First-principles data

Experimentally, SiC (F-43m) has a band gap of 2.2 eV (β (cubic, diamond-type)). Calculations on 3C-SiC (space group F-43m) with TASK yield a calculated largest spacing between adjacent energy levels near the Fermi level of 1.977 eV and a calculated HOMO-LUMO energy gap ΔE$_{HL}$ of 1.977 eV.

With DFT-HSE06, we obtain for the neutral point defect $\mathrm{P_{Al}}$ (site 1 of 5) in Al$_5$In$_2$P$_4$As$_3$ (space group R3m, no. 160) (42-atom supercell) a calculated largest spacing between adjacent energy levels near the Fermi level of 0.722 eV and a calculated HOMO-LUMO energy gap ΔE$_{HL}$ of 0.722 eV.

With DFT-HSE06, we obtain for a neutral N vacancy in K4RuN6O12 (space group R-3) (46-atom cell) a calculated largest spacing between adjacent energy levels near the Fermi level of 3.048 eV, a calculated HOMO-LUMO energy gap ΔE$_{HL}$ of 3.048 eV, a total spin magnetic moment of the cell of 1 Bohr magnetons and a maximum local spin moment of 0.343 Bohr magnetons.

Calculations on Sc$_3$Y$_2$LaO$_9$ (space group P1, no. 1) with DFT-HSE06 yield a calculated largest spacing between adjacent energy levels near the Fermi level of 4.907 eV and a calculated HOMO-LUMO energy gap ΔE$_{HL}$ of 4.907 eV.

With DFT-PBEsol, we obtain for the point defect $\mathrm{Ge_{Sn}}$ in SnPb$_4$SeTe$_4$ (space group R$\bar{3}$m, no. 166) (1 of 4 replaced) a calculated largest spacing between adjacent energy levels near the Fermi level of 0.315 eV and a calculated HOMO-LUMO energy gap ΔE$_{HL}$ of 0.315 eV.

With DFT-PBEsol, we obtain for ZnMg$_2$O$_3$ (space group P4/mmm, no. 123) a calculated largest spacing between adjacent energy levels near the Fermi level of 2.158 eV and a calculated HOMO-LUMO energy gap ΔE$_{HL}$ of 2.158 eV.

With HISS, we obtain for the neutral point defect $\mathrm{V_{Se}}$ in Pb$_4$SSe$_2$Te (space group Cmmm, no. 65) (32-atom supercell) a calculated largest spacing between adjacent energy levels near the Fermi level of 0.482 eV and a calculated HOMO-LUMO energy gap ΔE$_{HL}$ of 0.482 eV.

Calculations on Ga$_2$CuLiSe$_4$ (space group I$\bar{4}$2m, no. 121) with DFT-PBEsol yield a calculated largest spacing between adjacent energy levels near the Fermi level of 0.514 eV and a calculated HOMO-LUMO energy gap ΔE$_{HL}$ of 0.514 eV.